Calculated properties

Crystal & Space group & Theory & Energy above hull [meV/atom] & Cohesive energy [eV/atom] & Density [g/cm³] & Formation energy with spin-orbit coupling [eV/atom] \\
\hline
Lu2PoS2 & Immm, #71 & r²SCAN+rVV10 & 21 & 5.49 & 7.24 & -1.893 \\